First-principles data

At the DFT-r2SCAN level, orthorhombic TiSi2 in Fddd, #70 (C54 phase, lattice parameters b < a < c, loaded normal to the (010) planes, cell laterally clamped) (remark: not checked against measurements; approximate; only a few wavevectors were tested) shows a true stress at the onset of the first instability (soft phonon mode) of 28.5 GPa and a tensile engineering strain at first instability of 15.6 %.
According to PBEsol on HSE06 geometries, the Ta–Ga complex (Ta_Sn–Ga_Sn) in rutile SnO2 (charge +1, spin 1/2, about Cs symmetry, nucleus: Sn with 6 O at 2.05 to 2.09 Å, 4.86 Å from the atom with the most spin, mean of 2 alike) has a net unpaired spin inside the atomic Voronoi polyhedron of -0.001 electrons.
At the DD-r2SCAN level, a Pt-on-Al substitution (Pt_Al) in sapphire (Al2O3) (overall spin moment 2 μB when the defect charge is -1, 1 μB when it is -2) (remark: one charge is never the lowest (negative U)) shows a trap level E_t − E_v (1-/2-) of 7.28 eV and a trap depth E_c − E_t (1-/2-) of 2.87 eV.
According to r2SCAN + T-matrix, P on Al's site in wurtzite AlN in P63mc (neutral) (remark: not checked against measurements) has a minimum resonant phonon-scattering frequency, sharp or broad, from the phase shifts δ(ω) of 4.5 THz.
At the r2SCAN on HSE06 geometries level, the Zn–Si complex (Zn_Ga–Si_Ga) in β-Ga2O3 in C2/m, #12 (charge +1, spin 1/2, on the Ga site with 4 O at a mean 1.84 Å and the Ga site with 4 O at a mean 1.84 Å, about C1 symmetry, nucleus: O with 3 Ga at 1.87 to 2.01 Å, 2.4 Å from the atom with the most spin) shows an e²qQ/h for ¹⁷O of 1.16 MHz and a net unpaired spin inside the atomic Voronoi polyhedron of 0.243 electrons.
According to rev-vdW-DF2, the band of the Ge-N stretch of N bonded to two C and Ge (one mode per cell) at the reacting site after the step SiMe3(NMe2) → SiMe3* + NMe2* on Ge(100)-p(2×2) (clean, buckled dimers) (simulation cell of 1.3 nm²) (remark: the product may have lower forms) has a harmonic frequency of 526 cm⁻¹.
At the r2SCAN on r2SCAN+rVV10 geometries level, a surface Mo atom (bonded to 10 Mo, and to F and C of the adsorbate; level with the adsorbate-free surface's top heavy atom; one of 2 alike) beside intact adsorbed CF2 on clean Mo(110) surface (coverage 0.89 × 10¹⁴ cm⁻²) (remark: at best metastable, as a reacted form is lower) shows a Bader charge on Mo in the ground state of 0.20 e and a final-state partial charge on Mo from Bader analysis, including the charge of the core hole of -0.23 e.
According to r2SCAN on HSE06 geometries, the In–Ca complex (In_Ga–Ca_Ga) in GaN (0 charge state, S = 1/2, symmetry close to C1) has a spin population summed over all Ca atoms of 0.04 electrons, a spin population summed over all Ga atoms of -0.03 electrons, a spin population summed over all In atoms of 0.00 electrons and a spin population summed over all N atoms of 0.99 electrons.
According to PBEsol on r2SCAN geometries, Sb solute in cubic Mo3Al in Pm-3n, #223 (chemical potentials bounded by the elemental phases or spontaneous vacancy formation, competing compounds not considered) (remark: the same calculation in r2SCAN missed its lab check; this route is in doubt) has an activation energy for Mo-vacancy-mediated diffusion at equilibrium under Mo-rich conditions, referenced to the most stable site of 7.68 eV and an activation energy for Mo-vacancy-mediated diffusion at equilibrium under Al-rich conditions, referenced to the most stable site of 6.09 eV.
According to HSE06 ΔSCF on r2SCAN+rVV10 geometries, a C atom (bonded to 2 H and 2 C; one of 2 alike) of intact adsorbed BuNH2 on dehydrated amorphous SiO2 surface exposing strained silicon atoms and bearing 1.4 free OH groups per square nanometer (coverage 0.69 × 10¹⁴ cm⁻²) (remark: not checked against measurements; one small patch, and a learned potential made the glass; the surface is metastable, as it has a lower form) has a core-level C 1s binding-energy shift (relative to C bonded to 2 H and 2 C in gaseous BuNH2, a mean over 2 such atoms) of 0.35 eV.
At the r2SCAN + T-matrix and Boltzmann transport level, a Ca-on-C substitution (Ca_C) in 4H-SiC in P63mc, #186 (4H stacking, hexagonal C position, Q = +2, Ca relaxed off-centre, free-carrier scattering not included, N_def = 1·10²⁰ cm⁻³, orientation-averaged) (remark: this method missed its lab check on dopants that give free carriers; the defect's scattering is probably a little low; may not be converged in the phonon mesh; rough, as its electronic state depends on the k-points) shows a κ_L (300 K, defect IFC perturbation only) of 156 W m-1 K-1.
At the PBEsol on rescaled r2SCAN geometries level, cleavage fracture on a (111) plane decorated with Se_Si substitutional defects in cubic CoSi2 in Fm-3m, #225 (fluorite-type structure, 2.05 Se per nm² (1 per 4 primitive surface cells), charge-neutral cell, cleaved between atomic planes 1.53 Å apart, Si-terminated on both sides) (remark: not checked against measurements) shows a change in relaxed ideal work of fracture per Se atom (energy at the new surface minus that in the bulk, negative if embrittling) of -2.12 eV, a change in relaxed work of separation ΔW_sep/W_sep,0 relative to the pure crystal of -20.3 % and an ideal work of separation to form two relaxed surfaces of 2.73 J m-2.
According to LC-ωPBE-D3(BJ)/SMD//B3LYP-D4, low-k OSG Si-O scission by HF with HCl (aqueous, cluster model Si(CH3)2(OH)-OSiH3) (1 M pre-complexed etchant, +3 explicit H2O, associative route) (remark: this method missed its lab check) has a complexation free energy at 25 °C (reactant complex minus separated reactants) of 17.0 kJ mol⁻¹, an activation free energy ΔG‡ from the isolated reactants to TS1 at 25 °C (H transfer with formation of the Si-F bond) of 65.0 kJ mol⁻¹, a Gibbs energy change from the separated reactants to the first intermediate (adduct) at 25 °C of 60.2 kJ mol⁻¹, a relative free energy of the second transition structure (H transfer) at 25 °C, with the sum of the isolated reactants set to zero of 64.3 kJ mol⁻¹, a relative Gibbs energy of the adduct INT2 (25 °C, separated reactants as zero) of 62.2 kJ mol⁻¹ and a Gibbs energy ΔG of the post-reactive complex relative to the reactants at infinite separation (25 °C) of 5.8 kJ mol⁻¹.
According to r2SCAN+rVV10, a CuInP2S6-type monolayer of AgBiP2Se6 in its polar form (dipole up, D/ε0 applied along the layer normal, positive up, atoms held in place) (remark: not checked against measurements) has a calculated E_g (E_ext = 2 V/nm) of 1.838 eV.
At the HSE06 + transition-state theory with r2SCAN prefactors level, a-In-Ga-Zn-O (In:Ga:Zn = 1:3:2) containing an H_i defect (number of atoms: 168, sample index: 1) (remark: a learned potential made the glass; the activation energy is too high, to judge by measurements) shows a log10 of the Arrhenius prefactor of the diffusivity in cm²/s for charge +1 between 100 and 400 °C of -1.4.
According to binary-encounter-Bethe (BEB) theory on G0W0 levels//ωB97X-D3(BJ), gaseous RuOCl2 (name: dichlorooxoruthenium) (remark: not checked against measurements; a ground state's spin is unsure) has a total ionization cross section at an incident electron energy of 100 eV of 12.9 Å², a total ionization cross section at an incident electron energy of 200 eV of 10.4 Å², a total ionization cross section at an incident electron energy of 500 eV of 6.22 Å² and a total ionization cross section at an incident electron energy of 1000 eV of 3.79 Å².
According to PBE0-D3(BJ)/SMD//B3LYP-D4, the corner-site SiH-Si bond of a Si10 cluster model of H-terminated Si(111), oxidized in water by a H2O2 + HF mixture (3 extra explicit H2O, preassociated etchant at 1 mol/L, concerted oxidation) (remark: this method missed its lab check) has an overall free-energy barrier ΔG‡ (25 °C, largest climb from the reactants or any earlier minimum) of 117.0 kJ mol⁻¹ and a lg(k/s⁻¹) per bond from Eyring theory at 25 °C and c(preassociated etchant) = 1 mol/L of -7.7.
At the HSE06 ΔSCF on r2SCAN+rVV10 geometries level, an F atom (bonded to Hf of the surface; accepting 2 H bonds from O) of reacted HF (split into F (on Hf) and H (on O)) on hydroxyl-terminated monoclinic HfO2 (-111) (terminal OH: 2.3 nm⁻², bridging OH: 2.3 nm⁻², H2O: 2.3 nm⁻²) (coverage 0.76 × 10¹⁴ cm⁻²) (remark: its lab check passed, but had no case like this; other products may be lower) shows a BE(F 1s) relative to E_vac of the surface prior to adsorption (single-line experimental calibration) of 689.36 eV.
At the r2SCAN molecular dynamics level, the recoil ejection of MoO from the surface of monolayer of MoS2, then modified (S replaced by 2 O: 8.6 per nm²) (single trajectory, E_recoil = 11.96 eV, MoO with its bridging ligands kicked collectively along the outward normal, 3 Mo–S + 3 Mo–O + 1 O–Mo bonds to the surface, Mo depth 3.35 Å below the top atom, cell area 1.40 nm², 0 K, leaving fragment = kicked atoms + ligands still attached − any lost) shows a height gained by the departing fragment at t = 125.77 fs of 3.53 Å, a height gained by the departing fragment at t = 167.59 fs of 4.02 Å and a height gained by the departing fragment at t = 221.59 fs of 4.51 Å.
At the PBEsol on r2SCAN geometries level, La diffusion by exchange with a vacancy in trigonal Ni2Al3 in P-3m1, #164 (at an Al lattice site with a paired Al vacancy, rich limits bounded by the pure elements or by spontaneously forming vacancies, no competing compounds included) (remark: the same calculation in r2SCAN missed its lab check; diffusion in real samples may be far faster) shows an E_a for diffusion, equilibrium c_v, Ni-rich of 1.84 eV and an E_a for diffusion, equilibrium c_v, Al-rich of 2.88 eV.
According to ωB97X-D3(BJ), the transition state of the gas-phase reaction Hf(CH3O)3Cp + Si(OH)3(Si(OH)3) → Hf(Si(OH)3)(CH3O)2Cp + Si(OH)3(OCH3) (singlet path, step 1 of 2; second reactant: a molecular model of an oxygen vacancy, which is an Si-Si bond; surface modeled: silica) (remark: another of the model's groups binds in the highest saddle, which may lie too low) has an imaginary-mode wavenumber (magnitude) of 169 cm⁻¹, a r(Hf-O) for the shorter additional inter-reactant bond of 2.22 Å, a Hf-O Mayer bond index for the shorter of the additional bonds between the reactant fragments of 0.53, a Hf–O bond length for the longer additional bond between the two reactants of 2.44 Å, a Mayer BO (Hf-O, longer additional reactant–reactant bond) of 0.26 and an overall charge on the first reactant's atoms by Hirshfeld (stockholder) partitioning of 0.12 e.
At the DFT-r2SCAN level, the Ti–Ga complex (Ti_Zr–Ga_Zr) in monoclinic ZrO2 (charge state -1) (remark: such values missed their lab check) shows an initial-state O 1s core-level binding-energy shift relative to the perfect crystal (single atom 3.1 Å from the defect center, lower value of the 2 inequivalent sites at that distance) of -0.41 eV, an initial-state ΔE_B(O 1s) w.r.t. perfect crystal (one atom at r = 3.1 Å from defect center, higher-valued of 2 site types at this r) of 0.18 eV, an initial-state O 1s core-level binding-energy shift relative to the perfect crystal (single atom 3.8 Å from the defect center, lower value of the 2 inequivalent sites at that distance) of -0.18 eV, an initial-state ΔE_B(O 1s) w.r.t. perfect crystal (one atom at r = 3.8 Å from defect center, higher-valued of 2 site types at this r) of -0.05 eV, an initial-state shift in O 1s core-electron binding energy (ΔCEBE) from its perfect-crystal value, for a single atom 3.9 Å from the defect center of -0.21 eV and an initial-state shift in O 1s core-electron binding energy (ΔCEBE) from its perfect-crystal value, for a single atom 4.4 Å from the defect center of -0.69 eV.
At the DFT-PBEsol level, a 4-atom magnesium nucleus on the clean InP(110) surface (putative global minimum, unreacted with the surface) (remark: the same calculation in r2SCAN+rVV10 missed its lab check; the intact adatom is only metastable; a much lower form may have been missed; rests on an intact structure that is metastable against reacting with the surface; the flat form isn't level) shows a binding energy per atom relative to isolated adatoms (positive = bound) of -0.19 eV.
At the DD-PBE0 on HSE06 geometries level, the Ti–N complex (Ti_Hf–N_O) in HfZrO4 in Pc, #7 (polar orthorhombic phase, Hf and Zr in alternate (001) planes, charge 0, spin 1/2, on the O site with 2 Hf and 1 Zr at a mean 2.11 Å, about C1 symmetry, nucleus: Hf with 6 O at 2.03 to 2.27 Å and 1 N at 2.26 Å, 2.26 Å from the atom with the most spin) (remark: hardly checked against measurements for such a metal; this charge is never the stable one; the isotropic part lacks core polarization) shows a ¹⁷⁷Hf isotropic hyperfine parameter a_iso of -14.7 MHz and an axial part (A∥ − A_iso)/2 of the ¹⁷⁷Hf hyperfine tensor of -0.48 MHz.